HfCp2Me2 adsorbed on amorphous SiO2 with 4.1 F per nm², molecularly adsorbed at 0.69 per nm²
functional: rev-vdW-DF2//r2SCAN+rVV10
remark: not checked against measurements; one small patch, and a learned potential made the glass; the surface is metastable, as it has a lower form
ΔE_ads (negative means binding): -0.60 eV

Si₂Cl₆ adsorbed on the fluorinated m-ZrO₂(1̄11) surface with a surface F density of 18.0 nm⁻², molecularly adsorbed at 0.75 per nm²
functional: RPBE-D3//r2SCAN+rVV10
remark: not checked against measurements; the surface is metastable, as it has a lower form
ΔE_ads (negative means binding): -0.45 eV

SiMe3Cl adsorbed on β-Si3N4(0001) with 6.0 NH2 and 6.0 NH per nm², molecularly adsorbed at 0.67 per nm²
functional: rev-vdW-DF2//r2SCAN+rVV10
remark: not checked against measurements
ΔE_ads (negative means binding): -0.40 eV

adsorbed I atom on the Si-terminated PtSi(011) surface (axes b < a < c)
functional: r2SCAN+rVV10//rev-vdW-DF2
remark: the same calculation in rev-vdW-DF2 missed its lab check
binding energy to the surface (negative if bound): -2.89 eV
formation energy ΔEf with respect to gaseous HI and H₂: -1.79 eV

SiMe3Cl adsorbed on bare hexagonal La2O3(0001), molecularly adsorbed at 0.83 per nm²
functional: r2SCAN+rVV10
remark: not checked against measurements; at best metastable, as a reacted form is lower in r2SCAN+rVV10
ΔE_ads (negative means binding): -0.58 eV

RuCpEt(CO)2 adsorbed on bare Mo(110), molecularly adsorbed at 0.89 per nm²
functional: vdW-DF2
remark: the same calculation in r2SCAN+rVV10 missed its lab check
ΔE_ads (negative means binding): -1.84 eV

pyridine adsorbed on TiN(111), with a full layer of O in the places of the next N, coverage 1.08 per nm², intact
functional: vdW-DF2
remark: not checked against measurements; an idealized termination; a bond of the surface opens
ΔE_ads (negative means binding): -1.38 eV

Fe(CO)₅-adsorbed hydroxylated α-Al₂O₃ (0001) surface, 15.3 bridging OH groups/nm², molecularly adsorbed at 0.73 per nm²
functional: r2SCAN+rVV10
remark: not checked against measurements
ΔE_ads (negative means binding): -0.62 eV

adsorbed SiH₃(NiPr₂) on Si(111):H with every surface Si site bearing one H, molecularly adsorbed at 0.87 per nm²
functional: r2SCAN+rVV10
remark: not checked against measurements
ΔE_ads (negative means binding): -0.40 eV

Hf(MeCp)2Me(OMe) adsorbed on hydroxylated monoclinic HfO2(-111), with 2.3 terminal OH and 2.3 bridging OH per nm², molecularly adsorbed at 0.76 per nm²
functional: RPBE-D3//r2SCAN+rVV10
remark: not checked against measurements
ΔE_ads (negative means binding): -1.21 eV

H2S adsorbed on graphite(0001), molecularly adsorbed at 0.77 per nm²
functional: r2SCAN+rVV10
remark: not checked against measurements
ΔE_ads (negative means binding): -0.19 eV

N-precovered (10.9 nm⁻²), Al-terminated θ-CuAl₂(001) with adsorbed Al(CH₃)₂Cl, slab area 1.46 × 10⁻¹⁴ cm² per cell
functional: optB88-vdW//rev-vdW-DF2
remark: the same calculation in rev-vdW-DF2 missed its lab check on clean surfaces; the surface itself rearranges; may include a further rebuilding of the surface
binding energy to the surface (negative if bound): -2.32 eV